Calculated properties

Q: What does r²SCAN give for Ir2Cu3 (C2/m)?
A: The atomic volume is 12.9 Å³ per atom.

Task: estimate the r²SCAN result for the rubidium lead thallium bromide RbPbTlBr<sub>6</sub> (P312) (+1.5% biaxial strain in the (11-20) plane) (remark: without LO-TO splitting).
Answer: highest-frequency Γ mode without LO–TO splitting 146 cm^-1

Experimentally, LaPd (Cmcm) has a formation enthalpy of -150 kJ/mol (298 K, high temperature calorimetry).
Q: What does r²SCAN give for LaPd (Cmcm)?
A: The formation energy is -0.85 eV per atom.

Q: What does HSE give for intermetallic Au<sub>3</sub>Cu<sub>2</sub> (Immm)?
A: The DOS within ~0.2 eV of E<sub>F</sub> is 0.221 states/eV per atom.

Q: What does WC give for Zn<sub>3</sub>SeTe<sub>2</sub> (P6<sub>3</sub>mc)?
A: The hole eff. mass (directional harmonic avg.) is 0.208 mₑ.

Q: What does PBEsol+DMFT give for Zr3Ti3CoSe2 (P-62m)?
A: The highest long-lived on-site d-electron moment in the paramagnetic (PM) phase is 0.170 Bohr magnetons, the highest instantaneous on-site magnetic moment of the d electrons is 1.625 Bohr magnetons and the quasiparticle mass enhancement is 1.151.

Task: estimate the optPBE-vdW result for InGaAl2P4 (Amm2).
Answer: calculated band gap 1.27 eV

Q: What does HSE06+BSE give for magnesium cyanamide (R-3m) (+0.75% biaxial strain in the (0001) plane)?
A: The binding energy E<sub>bind</sub> of the lowest momentum-direct exciton is 1.350 eV and the n(589 nm) with excitonic effects is 1.922.

Task: estimate the HSE result for ordered CdS<sub>0.25</sub>Se<sub>0.75</sub> (Pm) (+0.8% biaxial strain in the (001) plane).
Answer: calculated E<sub>g</sub>^dir 1.586 eV, total energy per atom referenced to zero strain 0.835 meV/atom and mean in-plane stress (negative in compression) 0.594 GPa

Task: estimate the r²SCAN result for Mg<sub>3</sub>CdTeS<sub>3</sub> (R3m) (remark: without LO-TO splitting).
Answer: highest-frequency Γ mode without LO–TO splitting 319 cm^-1

Task: estimate the r²SCAN result for intermetallic TiNiAl<sub>2</sub> (P4/mmm).
Answer: incompressibility 141 GPa

Task: estimate the SCAN+rVV10 result for the cadmium mercury zinc selenide Cd<sub>3</sub>HgZn<sub>3</sub>Se<sub>7</sub> (R3m).
Answer: calculated band gap 0.40 eV

Q: What does r²SCAN+SOC give for Be<sub>2</sub>Zn<sub>2</sub>TeS<sub>3</sub> (Pm)?
A: The conduction-band effective mass is 0.33 mₑ.

Task: estimate the PBEsol+D3 result for the rubidium lithium magnesium oxide RbLiMgO<sub>2</sub> (C2/m).
Answer: conduction-band effective mass 0.38 mₑ

Q: What does HSE give for the cesium palladium platinum hydride Cs<sub>4</sub>PdPtH<sub>4</sub> (Cmmm)?
A: The calculated E<sub>g</sub>^dir is 1.926 eV.

Task: estimate the r²SCAN result for intermetallic TaNbRu<sub>4</sub>Ni<sub>2</sub> (I4/mmm).
Answer: atomic volume 13.7 Å³ per atom